Relaxed structures from a DFT study of the reaction O-H* + InMe3 → O-InMe2* + CH4 (first ligand exchange) on hydroxylated α-Al2O3(0001), with 5.1 terminal OH and 5.1 bridging OH per nm²

They can include metastable forms, forms that only their symmetry keeps from distorting, and reference structures, such as a clean host or a free molecule. Many lattices were held, and may come from another functional. Learned potentials proposed many of the starting structures, and made any amorphous part.

A slab (56 Al, 3 C, 37 H, 1 In and 98 O atoms), relaxed in r2SCAN+rVV10 with the first 56 atoms held:
195
Lattice="12.5758 0 0 -6.2879 10.891 0 0 0 27.5" pbc="T T F"
H 12.078 0.426 6.001
H 7.579 1.984 6.002
H 3.086 3.545 6.004
H -1.402 5.098 6.001
H 6.686 6.653 6.001
H 2.189 8.203 6
H -2.3 9.76 6
O 7.993 1.37 6.608
O 3.509 2.935 6.608
O -0.982 4.489 6.608
O 7.103 6.042 6.608
O 2.608 7.594 6.608
O -1.886 9.149 6.608
O 6.199 10.703 6.608
H 1.772 1.181 8.071
H 9.855 2.739 8.071
H 5.36 4.297 8.069
H 0.868 5.855 8.068
H -3.622 7.409 8.068
H 4.464 8.963 8.068
H -0.028 10.52 8.068
Al 7.934 1.521 8.303
Al 3.443 3.078 8.302
Al -1.048 4.634 8.303
Al 7.036 6.189 8.303
Al 2.545 7.744 8.302
Al -1.947 9.3 8.302
Al 6.138 10.856 8.303
O 1.209 1.086 8.858
O 9.294 2.642 8.858
O 4.803 4.198 8.859
O 0.311 5.755 8.858
O -4.18 7.31 8.858
O 3.904 8.866 8.857
O -0.588 10.422 8.856
O 10.981 0.625 9.012
O 3.784 1.529 9.038
O 6.489 2.181 9.012
O -0.707 3.085 9.038
O 1.997 3.737 9.012
O 7.378 4.64 9.038
O -2.493 5.293 9.012
O 2.887 6.196 9.038
O 5.591 6.848 9.012
O -1.605 7.752 9.038
O 1.1 8.405 9.012
O 6.479 9.307 9.038
O -3.392 9.96 9.012
O 1.988 10.864 9.038
Al 5.336 1.127 9.858
Al 0.844 2.683 9.858
Al 8.929 4.239 9.858
Al 4.438 5.794 9.858
Al -0.054 7.351 9.858
Al -4.545 8.906 9.858
Al 3.54 10.462 9.858
Al 2.733 0.52 10.202
Al 10.816 2.076 10.201
Al 6.325 3.632 10.201
Al 1.833 5.188 10.199
Al -2.659 6.744 10.201
Al 5.427 8.299 10.2
Al 0.935 9.856 10.202
O 4.307 0.078 11.098
O 6.745 0.547 11.129
O 9.607 0.963 11.14
O -0.187 1.635 11.095
O 2.252 2.103 11.123
O 5.117 2.518 11.138
O 7.898 3.191 11.097
O 10.336 3.66 11.125
O 0.624 4.076 11.137
O 3.407 4.747 11.092
O 5.847 5.216 11.124
O 8.709 5.631 11.139
O -1.086 6.305 11.097
O 1.354 6.773 11.125
O 4.219 7.187 11.136
O 7.001 7.86 11.095
O -3.135 8.327 11.129
O -0.274 8.742 11.142
O 2.508 9.415 11.097
O 4.947 9.883 11.125
O -4.764 10.298 11.14
Al 3.578 3.115 11.947
Al 2.68 7.783 11.95
Al 12.559 0.003 11.953
Al 8.069 1.56 11.957
Al -0.915 4.672 11.95
Al 7.171 6.229 11.953
Al -1.812 9.339 11.959
Al 5.407 1.028 12.461
Al 0.912 2.585 12.454
Al 8.996 4.143 12.458
Al 4.508 5.698 12.453
Al 0.014 7.255 12.456
Al -4.477 8.811 12.458
Al 3.607 10.367 12.458
O 8.357 0.071 13.276
O 11.22 0.488 13.284
O 1.083 0.956 13.312
O 3.864 1.624 13.265
O 6.731 2.042 13.286
O 9.168 2.511 13.317
O -0.627 3.182 13.266
O 2.238 3.597 13.276
O 4.678 4.067 13.307
O 7.457 4.738 13.272
O -2.253 5.157 13.283
O 0.186 5.623 13.313
O 2.968 6.295 13.262
O 5.831 6.711 13.281
O 8.271 7.18 13.315
O -1.52 7.85 13.286
O 1.336 8.267 13.29
O 3.781 8.733 13.312
O 6.559 9.408 13.268
O -3.149 9.821 13.288
O -0.709 10.286 13.328
Al 2.656 0.516 14.212
Al 10.741 2.069 14.214
Al 6.248 3.628 14.214
Al 1.764 5.174 14.205
Al -2.738 6.74 14.219
Al 5.356 8.294 14.216
Al 0.865 9.85 14.227
Al 3.647 3.018 14.539
Al -0.848 4.572 14.54
Al 7.235 6.133 14.548
Al 2.755 7.688 14.538
Al -6.235 10.803 14.548
Al 8.136 1.467 14.555
Al -1.747 9.248 14.561
O 6.982 0.411 15.408
O 9.69 1.058 15.377
O 2.492 1.969 15.394
O 5.196 2.616 15.356
O -2 3.522 15.395
O 0.702 4.172 15.364
O 6.082 5.082 15.404
O 8.786 5.724 15.368
O 1.605 6.628 15.385
O 4.298 7.281 15.372
O -2.9 8.193 15.413
O -0.197 8.833 15.412
O 5.188 9.748 15.399
O -4.682 10.395 15.365
O 3.276 4.61 15.536
O 6.869 7.729 15.544
O 2.379 9.282 15.545
O -0.31 1.506 15.559
O 7.772 3.058 15.57
O -1.22 6.164 15.563
O -2.104 10.842 15.569
Al 5.54 1.084 16.12
Al 1.05 2.629 16.111
Al 9.133 4.181 16.114
Al 4.63 5.73 16.11
Al 0.153 7.263 16.076
Al -4.353 8.852 16.117
Al 3.742 10.4 16.113
H 11.702 1.408 16.346
H 2.742 4.493 16.342
H 6.324 7.631 16.345
H 1.839 9.182 16.347
H 7.212 2.951 16.361
H -1.769 6.034 16.357
H -2.671 10.749 16.355
O 5.476 1.313 17.798
O 1.003 2.82 17.8
O 9.118 4.381 17.8
O 4.478 5.851 17.799
O 0.256 7.182 17.805
O -4.489 9.005 17.799
O 3.636 10.515 17.804
H 0.872 6.507 18.12
H 1.421 2.237 18.433
H 9.521 3.794 18.44
H 4.858 5.246 18.436
H 4.047 9.918 18.429
H 5.886 0.761 18.469
H -4.098 8.427 18.459
H 0.734 10.094 18.888
H -2.757 7.003 18.952
C -2.496 7.427 19.929
C 0.328 9.913 19.89
In -0.355 7.843 20.004
H -3.071 8.341 20.11
H -0.494 10.606 20.094
H 0.719 5.312 20.34
H 2.042 6.5 20.35
H 1.133 10.121 20.598
C 1.024 6.3 20.699
H -2.787 6.689 20.679
H 1.056 6.256 21.79

A slab (56 Al, 2 C, 33 H, 1 In and 98 O atoms), relaxed in r2SCAN+rVV10 with the first 56 atoms held:
190
Lattice="12.5758 0 0 -6.2879 10.891 0 0 0 27.5" pbc="T T F"
H 12.078 0.426 6
H 7.579 1.984 6.002
H 3.086 3.545 6.004
H -1.402 5.098 6.001
H 6.686 6.653 6.001
H 2.189 8.203 6
H -2.3 9.76 6
O 7.993 1.371 6.608
O 3.509 2.935 6.607
O -0.982 4.489 6.608
O 7.103 6.043 6.608
O 2.608 7.594 6.608
O -1.886 9.149 6.608
O 6.199 10.703 6.608
H 1.772 1.181 8.071
H 9.855 2.739 8.071
H 5.36 4.297 8.069
H 0.868 5.855 8.068
H -3.622 7.409 8.069
H 4.464 8.963 8.069
H -0.028 10.52 8.068
Al 7.934 1.521 8.303
Al 3.443 3.078 8.303
Al -1.048 4.633 8.303
Al 7.036 6.189 8.303
Al 2.545 7.744 8.303
Al -1.947 9.3 8.302
Al 6.138 10.855 8.303
O 1.209 1.086 8.858
O 9.293 2.642 8.858
O 4.803 4.198 8.859
O 0.311 5.755 8.858
O -4.18 7.31 8.858
O 3.904 8.866 8.857
O -0.588 10.422 8.857
O 10.981 0.625 9.012
O 3.784 1.529 9.037
O 6.489 2.181 9.012
O -0.707 3.085 9.038
O 1.997 3.737 9.011
O 7.378 4.64 9.038
O -2.493 5.293 9.012
O 2.887 6.196 9.038
O 5.591 6.848 9.012
O -1.605 7.752 9.038
O 1.1 8.405 9.012
O 6.479 9.307 9.038
O -3.392 9.96 9.012
O 1.988 10.864 9.038
Al 5.336 1.127 9.858
Al 0.844 2.683 9.858
Al 8.929 4.239 9.858
Al 4.438 5.794 9.858
Al -0.054 7.351 9.858
Al -4.545 8.906 9.858
Al 3.539 10.462 9.858
Al 2.733 0.522 10.201
Al 10.812 2.078 10.198
Al 6.324 3.632 10.204
Al 1.834 5.187 10.2
Al -2.66 6.744 10.203
Al 5.429 8.296 10.201
Al 0.934 9.858 10.197
O 4.301 0.081 11.102
O 6.74 0.545 11.119
O 9.605 0.96 11.13
O -0.187 1.638 11.094
O 2.254 2.107 11.126
O 5.111 2.519 11.135
O 7.895 3.196 11.097
O 10.337 3.666 11.12
O 0.622 4.076 11.139
O 3.407 4.747 11.1
O 5.846 5.215 11.13
O 8.708 5.635 11.144
O -1.089 6.306 11.1
O 1.351 6.77 11.123
O 4.221 7.186 11.136
O 7.005 7.857 11.104
O -3.133 8.331 11.137
O -0.275 8.742 11.141
O 2.507 9.413 11.088
O 4.949 9.882 11.12
O -4.76 10.299 11.14
Al 12.559 0.003 11.94
Al 2.681 7.782 11.938
Al 8.064 1.559 11.958
Al 3.584 3.119 11.956
Al -0.921 4.673 11.95
Al 7.17 6.22 11.969
Al -1.807 9.343 11.965
Al 0.91 2.592 12.447
Al 3.601 10.374 12.444
Al 5.404 1.038 12.455
Al 8.983 4.14 12.46
Al 4.514 5.684 12.467
Al 0.007 7.256 12.456
Al -4.467 8.807 12.461
O 8.36 0.077 13.264
O 11.224 0.483 13.272
O 1.085 0.961 13.307
O 3.862 1.631 13.278
O 6.709 2.031 13.272
O 9.192 2.496 13.267
O -0.627 3.187 13.27
O 2.231 3.601 13.281
O 4.692 4.067 13.342
O 7.457 4.763 13.29
O -2.267 5.154 13.297
O 0.177 5.623 13.314
O 2.964 6.297 13.261
O 5.833 6.716 13.288
O 8.277 7.185 13.349
O -1.526 7.856 13.286
O 1.337 8.268 13.275
O 3.776 8.742 13.294
O 6.57 9.412 13.263
O -3.148 9.832 13.31
O -0.716 10.292 13.32
Al 2.651 0.536 14.198
Al 10.736 2.066 14.191
Al 1.751 5.186 14.202
Al -2.732 6.735 14.236
Al 5.349 8.302 14.178
Al 0.869 9.857 14.194
Al 6.301 3.605 14.332
Al 3.635 3.038 14.542
Al -0.864 4.574 14.546
Al 2.739 7.696 14.523
Al -6.227 10.804 14.529
Al 8.124 1.512 14.554
Al 7.234 6.135 14.577
Al -1.735 9.262 14.571
O 4.295 7.317 15.342
O 7.004 0.384 15.386
O 9.69 1.062 15.372
O 2.479 1.977 15.404
O 5.131 2.646 15.43
O 7.699 3.029 15.428
O -2.011 3.52 15.408
O 0.69 4.179 15.383
O 1.592 6.642 15.392
O -2.886 8.198 15.428
O -0.182 8.837 15.379
O 5.204 9.747 15.379
O -4.67 10.416 15.377
O -0.323 1.502 15.522
O 3.244 4.636 15.52
O 6.062 5.13 15.467
O 8.784 5.703 15.451
O -1.222 6.173 15.544
O 2.385 9.283 15.53
O 6.883 7.749 15.561
O -2.037 10.868 15.648
Al 8.993 4.031 15.998
Al 5.633 1.145 16.095
Al 1.02 2.621 16.095
Al 4.575 5.774 16.092
Al 0.142 7.284 16.102
Al -4.34 8.866 16.109
Al 3.746 10.392 16.063
H 11.685 1.399 16.305
H 2.68 4.575 16.311
H -1.816 6.055 16.304
H 6.272 7.682 16.313
H 1.816 9.177 16.311
H -2.691 10.809 16.363
O 4.215 5.996 17.747
O 5.915 1.283 17.846
O 0.858 2.699 17.799
O 9.038 3.713 17.77
O 0.07 7.395 17.809
O -4.394 9.026 17.814
O 3.75 10.458 17.775
H 9.904 3.38 18.035
H 6.134 0.437 18.256
H 4.23 9.794 18.275
H 1.197 2.016 18.379
H 0.602 6.822 18.363
H -3.924 8.426 18.393
H 4.567 5.497 18.48
H 6.434 5.138 18.581
In 7.429 2.664 18.961
H 8.777 0.337 19.315
C 6.342 4.439 19.412
H 5.297 4.203 19.623
C 8.374 1.067 20.016
H 6.784 4.894 20.301
H 9.192 1.462 20.622
H 7.642 0.602 20.681

A slab (56 Al, 2 C, 33 H, 1 In and 98 O atoms), relaxed in r2SCAN+rVV10 with the first 56 atoms held:
190
Lattice="12.5758 0 0 -6.2879 10.891 0 0 0 27.5" pbc="T T F"
H 12.078 0.426 6
H 7.579 1.984 6.002
H 3.086 3.545 6.004
H -1.402 5.098 6.001
H 6.686 6.653 6.001
H 2.189 8.203 6
H -2.3 9.76 6
O 7.993 1.371 6.608
O 3.509 2.935 6.607
O -0.982 4.489 6.608
O 7.103 6.043 6.608
O 2.608 7.594 6.608
O -1.886 9.149 6.608
O 6.199 10.703 6.608
H 1.772 1.181 8.071
H 9.855 2.739 8.071
H 5.36 4.297 8.069
H 0.868 5.855 8.068
H -3.622 7.409 8.069
H 4.464 8.963 8.069
H -0.028 10.52 8.068
Al 7.934 1.521 8.303
Al 3.443 3.078 8.303
Al -1.048 4.633 8.303
Al 7.036 6.189 8.303
Al 2.545 7.744 8.303
Al -1.947 9.3 8.302
Al 6.138 10.855 8.303
O 1.209 1.086 8.858
O 9.293 2.642 8.858
O 4.803 4.198 8.859
O 0.311 5.755 8.858
O -4.18 7.31 8.858
O 3.904 8.866 8.857
O -0.588 10.422 8.857
O 10.981 0.625 9.012
O 3.784 1.529 9.037
O 6.489 2.181 9.012
O -0.707 3.085 9.038
O 1.997 3.737 9.011
O 7.378 4.64 9.038
O -2.493 5.293 9.012
O 2.887 6.196 9.038
O 5.591 6.848 9.012
O -1.605 7.752 9.038
O 1.1 8.405 9.012
O 6.479 9.307 9.038
O -3.392 9.96 9.012
O 1.988 10.864 9.038
Al 5.336 1.127 9.858
Al 0.844 2.683 9.858
Al 8.929 4.239 9.858
Al 4.438 5.794 9.858
Al -0.054 7.351 9.858
Al -4.545 8.906 9.858
Al 3.539 10.462 9.858
Al 2.733 0.522 10.201
Al 10.812 2.077 10.199
Al 6.324 3.633 10.204
Al 1.833 5.187 10.199
Al -2.66 6.744 10.203
Al 5.429 8.296 10.201
Al 0.934 9.858 10.197
O 4.302 0.08 11.102
O 6.741 0.545 11.12
O 9.605 0.96 11.13
O -0.187 1.638 11.093
O 2.254 2.106 11.126
O 5.111 2.519 11.134
O 7.894 3.196 11.097
O 10.336 3.666 11.12
O 0.622 4.076 11.138
O 3.408 4.747 11.099
O 5.846 5.215 11.13
O 8.708 5.634 11.145
O -1.089 6.305 11.1
O 1.351 6.77 11.123
O 4.221 7.187 11.136
O 7.006 7.857 11.104
O -3.134 8.33 11.138
O -0.276 8.742 11.141
O 2.507 9.413 11.089
O 4.95 9.882 11.12
O -4.76 10.299 11.14
Al 12.559 0.003 11.94
Al 2.681 7.781 11.938
Al 8.063 1.559 11.958
Al 3.584 3.119 11.955
Al -0.921 4.673 11.95
Al 7.17 6.221 11.97
Al -1.807 9.342 11.965
Al 0.91 2.593 12.446
Al 3.601 10.375 12.444
Al 5.405 1.036 12.455
Al 8.982 4.142 12.459
Al 4.515 5.685 12.468
Al 0.008 7.255 12.456
Al -4.467 8.807 12.461
O 8.361 0.077 13.265
O 11.224 0.484 13.274
O 1.084 0.961 13.306
O 3.863 1.63 13.278
O 6.709 2.031 13.273
O 9.191 2.497 13.267
O -0.627 3.187 13.268
O 2.232 3.601 13.279
O 4.693 4.066 13.342
O 7.456 4.763 13.291
O -2.266 5.154 13.297
O 0.177 5.623 13.314
O 2.964 6.297 13.261
O 5.832 6.716 13.288
O 8.277 7.184 13.349
O -1.526 7.856 13.287
O 1.338 8.268 13.276
O 3.777 8.743 13.296
O 6.57 9.412 13.264
O -3.148 9.832 13.309
O -0.717 10.292 13.321
Al 2.651 0.536 14.196
Al 10.736 2.067 14.191
Al 1.752 5.185 14.204
Al -2.732 6.735 14.236
Al 5.35 8.302 14.178
Al 0.868 9.856 14.194
Al 6.3 3.605 14.332
Al 3.636 3.036 14.54
Al -0.864 4.574 14.545
Al 2.739 7.695 14.523
Al -6.228 10.805 14.53
Al 8.124 1.513 14.553
Al 7.234 6.135 14.579
Al -1.735 9.262 14.571
O 4.296 7.316 15.344
O 7.005 0.383 15.385
O 9.69 1.063 15.372
O 2.479 1.976 15.402
O 5.131 2.645 15.431
O 7.699 3.029 15.429
O -2.011 3.52 15.407
O 0.688 4.18 15.382
O 1.592 6.64 15.391
O -2.886 8.198 15.428
O -0.181 8.836 15.379
O 5.204 9.747 15.382
O -4.67 10.415 15.375
O -0.32 1.502 15.525
O 3.241 4.634 15.514
O 6.062 5.131 15.471
O 8.784 5.703 15.452
O -1.222 6.173 15.545
O 2.387 9.281 15.533
O 6.883 7.751 15.558
O -2.035 10.868 15.651
Al 8.993 4.03 15.999
Al 5.636 1.145 16.097
Al 1.023 2.624 16.095
Al 4.57 5.771 16.091
Al 0.144 7.284 16.101
Al -4.339 8.867 16.108
Al 3.745 10.395 16.065
H 11.688 1.398 16.307
H 2.69 4.571 16.314
H -1.816 6.055 16.304
H 6.27 7.687 16.309
H 1.817 9.173 16.313
H -2.692 10.811 16.363
O 4.172 5.955 17.743
O 5.929 1.278 17.848
O 0.871 2.711 17.8
O 9.044 3.705 17.77
O 0.081 7.398 17.809
O -4.399 9.022 17.814
O 3.745 10.466 17.778
H 9.91 3.364 18.026
H 6.156 0.43 18.25
H 4.229 9.81 18.283
H 1.225 2.037 18.38
H 0.615 6.82 18.356
H -3.91 8.434 18.391
H 6.435 5.109 18.51
H 4.574 5.505 18.483
In 7.431 2.662 18.965
H 8.837 0.38 19.352
C 6.357 4.453 19.376
H 5.318 4.227 19.622
C 8.374 1.081 20.045
H 6.825 4.945 20.231
H 7.627 0.576 20.662
H 9.142 1.496 20.701

A slab (56 Al, 2 C, 33 H, 1 In and 98 O atoms), relaxed in r2SCAN+rVV10 with the first 56 atoms held:
190
Lattice="12.5758 0 0 -6.2879 10.891 0 0 0 27.5" pbc="T T F"
H 12.078 0.426 6
H 7.579 1.984 6.002
H 3.086 3.545 6.004
H -1.402 5.098 6.001
H 6.686 6.653 6.001
H 2.189 8.203 6
H -2.3 9.76 6
O 7.993 1.371 6.608
O 3.509 2.935 6.607
O -0.982 4.489 6.608
O 7.103 6.043 6.608
O 2.608 7.594 6.608
O -1.886 9.149 6.608
O 6.199 10.703 6.608
H 1.772 1.181 8.071
H 9.855 2.739 8.071
H 5.36 4.297 8.069
H 0.868 5.855 8.068
H -3.622 7.409 8.069
H 4.464 8.963 8.069
H -0.028 10.52 8.068
Al 7.934 1.521 8.303
Al 3.443 3.078 8.303
Al -1.048 4.633 8.303
Al 7.036 6.189 8.303
Al 2.545 7.744 8.303
Al -1.947 9.3 8.302
Al 6.138 10.855 8.303
O 1.209 1.086 8.858
O 9.293 2.642 8.858
O 4.803 4.198 8.859
O 0.311 5.755 8.858
O -4.18 7.31 8.858
O 3.904 8.866 8.857
O -0.588 10.422 8.857
O 10.981 0.625 9.012
O 3.784 1.529 9.037
O 6.489 2.181 9.012
O -0.707 3.085 9.038
O 1.997 3.737 9.011
O 7.378 4.64 9.038
O -2.493 5.293 9.012
O 2.887 6.196 9.038
O 5.591 6.848 9.012
O -1.605 7.752 9.038
O 1.1 8.405 9.012
O 6.479 9.307 9.038
O -3.392 9.96 9.012
O 1.988 10.864 9.038
Al 5.336 1.127 9.858
Al 0.844 2.683 9.858
Al 8.929 4.239 9.858
Al 4.438 5.794 9.858
Al -0.054 7.351 9.858
Al -4.545 8.906 9.858
Al 3.539 10.462 9.858
Al 2.733 0.522 10.201
Al 10.812 2.078 10.199
Al 6.324 3.632 10.205
Al 1.834 5.187 10.201
Al -2.66 6.745 10.201
Al 5.428 8.297 10.201
Al 0.934 9.857 10.197
O 4.302 0.081 11.101
O 6.741 0.544 11.118
O 9.607 0.959 11.13
O -0.188 1.64 11.098
O 2.253 2.107 11.129
O 5.111 2.519 11.135
O 7.897 3.194 11.097
O 10.338 3.665 11.122
O 0.621 4.075 11.144
O 3.408 4.746 11.101
O 5.846 5.215 11.129
O 8.709 5.635 11.14
O -1.089 6.306 11.1
O 1.351 6.767 11.121
O 4.221 7.185 11.136
O 7.004 7.86 11.101
O -3.134 8.333 11.134
O -0.275 8.742 11.139
O 2.508 9.413 11.087
O 4.951 9.883 11.122
O -4.762 10.301 11.141
Al 12.559 0.006 11.946
Al 2.68 7.781 11.935
Al 8.065 1.557 11.957
Al 3.584 3.118 11.959
Al -0.923 4.674 11.956
Al 7.172 6.223 11.962
Al -1.806 9.342 11.962
Al 3.605 10.373 12.445
Al 5.405 1.037 12.454
Al 0.908 2.596 12.452
Al 8.984 4.137 12.459
Al 4.516 5.682 12.469
Al 0.007 7.254 12.453
Al -4.47 8.814 12.458
O 8.364 0.074 13.262
O 11.223 0.486 13.282
O 1.082 0.965 13.312
O 3.865 1.633 13.277
O 6.711 2.028 13.269
O 9.195 2.491 13.268
O -0.633 3.186 13.285
O 2.232 3.603 13.287
O 4.694 4.066 13.346
O 7.46 4.762 13.283
O -2.268 5.152 13.296
O 0.173 5.622 13.316
O 2.963 6.291 13.263
O 5.834 6.72 13.285
O 8.275 7.192 13.336
O -1.527 7.858 13.279
O 1.338 8.261 13.268
O 3.779 8.74 13.293
O 6.569 9.416 13.268
O -3.148 9.837 13.307
O -0.713 10.29 13.317
Al 2.651 0.539 14.195
Al 10.729 2.069 14.205
Al 1.744 5.185 14.204
Al -2.733 6.743 14.223
Al 5.349 8.306 14.184
Al 0.873 9.848 14.191
Al 6.309 3.6 14.329
Al 3.641 3.04 14.547
Al 2.741 7.686 14.518
Al -6.23 10.812 14.539
Al 8.131 1.501 14.552
Al -0.876 4.57 14.559
Al 7.23 6.145 14.559
Al -1.732 9.266 14.567
O 4.295 7.313 15.342
O 7.009 0.375 15.379
O 9.696 1.053 15.387
O 2.483 1.974 15.396
O 5.137 2.643 15.437
O 7.711 3.011 15.422
O 10.534 3.53 15.433
O 0.687 4.181 15.385
O 8.782 5.734 15.425
O 1.592 6.639 15.396
O -2.884 8.204 15.42
O -0.183 8.833 15.375
O 5.205 9.751 15.39
O -4.67 10.418 15.379
O -0.319 1.516 15.548
O 6.076 5.123 15.451
O -1.224 6.174 15.536
O 2.374 9.273 15.5
O 3.258 4.635 15.551
O 6.88 7.753 15.562
O -2.032 10.869 15.647
Al 8.955 4.071 15.995
Al 5.643 1.138 16.092
Al 1.037 2.629 16.105
Al 4.602 5.775 16.097
Al 0.139 7.282 16.098
Al -4.337 8.865 16.104
Al 3.733 10.371 16.064
H 11.659 1.437 16.311
H 2.675 4.567 16.326
H -1.808 6.053 16.301
H 6.283 7.67 16.324
H 1.834 9.168 16.301
H -2.689 10.813 16.36
O 5.966 1.24 17.841
O 0.994 2.762 17.809
O 8.686 4.091 17.775
O 4.396 6.066 17.766
O 0.029 7.38 17.805
O -4.366 8.99 17.815
O 3.609 10.319 17.77
H 8.534 4.983 18.105
H 6.29 0.394 18.179
H 4.022 9.611 18.269
H 1.322 2.078 18.393
H 0.522 6.785 18.372
H -3.765 8.493 18.369
H 4.622 5.47 18.478
In 7.344 2.715 18.976
H 9.431 0.972 19.181
H 4.884 3.803 19.263
H 6.099 5.095 19.573
C 5.841 4.047 19.73
C 8.731 1.388 19.902
H 8.196 0.567 20.386
H 9.263 1.96 20.666
H 5.746 3.874 20.804

A slab (56 Al, 2 C, 33 H, 1 In and 98 O atoms), relaxed in r2SCAN+rVV10 with the first 56 atoms held:
190
Lattice="12.5758 0 0 -6.2879 10.891 0 0 0 27.5" pbc="T T F"
H 12.078 0.426 6.001
H 7.579 1.984 6.002
H 3.086 3.545 6.004
H -1.402 5.098 6.001
H 6.686 6.653 6.001
H 2.189 8.203 6
H -2.3 9.76 6
O 7.993 1.37 6.608
O 3.509 2.935 6.608
O -0.982 4.489 6.608
O 7.103 6.042 6.608
O 2.608 7.594 6.608
O -1.886 9.149 6.608
O 6.199 10.703 6.608
H 1.772 1.181 8.071
H 9.855 2.739 8.071
H 5.36 4.297 8.069
H 0.868 5.855 8.068
H -3.622 7.409 8.068
H 4.464 8.963 8.068
H -0.028 10.52 8.068
Al 7.934 1.521 8.303
Al 3.443 3.078 8.302
Al -1.048 4.634 8.303
Al 7.036 6.189 8.303
Al 2.545 7.744 8.302
Al -1.947 9.3 8.302
Al 6.138 10.856 8.303
O 1.209 1.086 8.858
O 9.294 2.642 8.858
O 4.803 4.198 8.859
O 0.311 5.755 8.858
O -4.18 7.31 8.858
O 3.904 8.866 8.857
O -0.588 10.422 8.856
O 10.981 0.625 9.012
O 3.784 1.529 9.038
O 6.489 2.181 9.012
O -0.707 3.085 9.038
O 1.997 3.737 9.012
O 7.378 4.64 9.038
O -2.493 5.293 9.012
O 2.887 6.196 9.038
O 5.591 6.848 9.012
O -1.605 7.752 9.038
O 1.1 8.405 9.012
O 6.479 9.307 9.038
O -3.392 9.96 9.012
O 1.988 10.864 9.038
Al 5.336 1.127 9.858
Al 0.844 2.683 9.858
Al 8.929 4.239 9.858
Al 4.438 5.794 9.858
Al -0.054 7.351 9.858
Al -4.545 8.906 9.858
Al 3.54 10.462 9.858
Al 2.733 0.522 10.201
Al 10.812 2.078 10.198
Al 6.324 3.632 10.205
Al 1.834 5.187 10.2
Al -2.66 6.744 10.202
Al 5.429 8.296 10.201
Al 0.934 9.858 10.196
O 4.301 0.081 11.102
O 6.74 0.544 11.119
O 9.605 0.96 11.13
O -0.187 1.639 11.095
O 2.254 2.107 11.128
O 5.111 2.519 11.136
O 7.895 3.195 11.098
O 10.337 3.665 11.121
O 0.622 4.076 11.14
O 3.408 4.746 11.101
O 5.846 5.214 11.13
O 8.708 5.635 11.143
O -1.089 6.306 11.1
O 1.351 6.769 11.122
O 4.221 7.186 11.135
O 7.005 7.857 11.103
O -3.134 8.331 11.137
O -0.276 8.742 11.141
O 2.507 9.414 11.087
O 4.949 9.883 11.12
O -4.761 10.3 11.14
Al 12.559 0.004 11.94
Al 2.68 7.782 11.934
Al 8.063 1.558 11.959
Al 3.584 3.118 11.959
Al -0.922 4.673 11.952
Al 7.17 6.221 11.969
Al -1.807 9.343 11.964
Al 0.91 2.593 12.449
Al 3.602 10.375 12.443
Al 5.405 1.037 12.455
Al 8.982 4.14 12.46
Al 4.515 5.683 12.468
Al 0.006 7.255 12.455
Al -4.468 8.808 12.46
O 8.362 0.077 13.263
O 11.223 0.485 13.275
O 1.085 0.962 13.308
O 3.864 1.632 13.281
O 6.709 2.03 13.273
O 9.192 2.496 13.271
O -0.628 3.187 13.274
O 2.231 3.601 13.285
O 4.692 4.066 13.347
O 7.456 4.762 13.289
O -2.267 5.152 13.297
O 0.176 5.623 13.315
O 2.963 6.295 13.26
O 5.832 6.717 13.286
O 8.276 7.186 13.345
O -1.527 7.856 13.285
O 1.336 8.265 13.271
O 3.776 8.742 13.29
O 6.57 9.413 13.262
O -3.148 9.833 13.309
O -0.716 10.291 13.319
Al 2.652 0.536 14.2
Al 10.735 2.067 14.196
Al 1.749 5.186 14.201
Al -2.734 6.736 14.233
Al 5.349 8.303 14.174
Al 0.87 9.854 14.191
Al 6.301 3.604 14.335
Al 3.637 3.038 14.548
Al -0.867 4.573 14.549
Al 2.738 7.693 14.517
Al -6.227 10.806 14.53
Al 8.126 1.511 14.555
Al 7.232 6.136 14.575
Al -1.735 9.261 14.57
O 4.294 7.318 15.334
O 7.006 0.38 15.381
O 9.692 1.059 15.379
O 2.48 1.976 15.406
O 5.132 2.642 15.439
O 7.7 3.026 15.431
O -2.016 3.522 15.416
O 0.69 4.181 15.385
O 8.783 5.708 15.444
O 1.592 6.641 15.391
O -2.888 8.199 15.427
O -0.183 8.835 15.38
O 5.205 9.747 15.378
O -4.671 10.416 15.376
O -0.322 1.505 15.528
O 3.25 4.637 15.535
O 6.061 5.129 15.464
O -1.226 6.174 15.541
O 2.378 9.281 15.512
O 6.881 7.748 15.56
O -2.037 10.866 15.646
Al 8.985 4.039 16
Al 5.637 1.136 16.095
Al 1.024 2.624 16.098
Al 4.581 5.782 16.096
Al 0.141 7.281 16.1
Al -4.343 8.866 16.108
Al 3.742 10.382 16.057
H 11.676 1.408 16.304
H 2.671 4.579 16.314
H -1.821 6.062 16.3
H 6.273 7.68 16.315
H 1.82 9.175 16.301
H -2.686 10.801 16.366
O 4.263 6.064 17.749
O 5.947 1.226 17.847
O 0.884 2.718 17.804
O 8.976 3.774 17.779
O 0.057 7.373 17.809
O -4.399 9.031 17.813
O 3.708 10.384 17.771
H 9.843 3.516 18.115
H 6.198 0.365 18.207
H 4.164 9.687 18.246
H 1.206 2.025 18.381
H 0.592 6.801 18.36
H -3.945 8.425 18.398
H 4.569 5.539 18.486
H 6.357 5.126 18.899
In 7.411 2.645 18.967
H 5.057 3.907 19.191
H 9.103 0.554 19.331
C 6.069 4.228 19.446
C 8.574 1.205 20.027
H 6.12 4.428 20.518
H 7.916 0.614 20.669
H 9.292 1.731 20.66
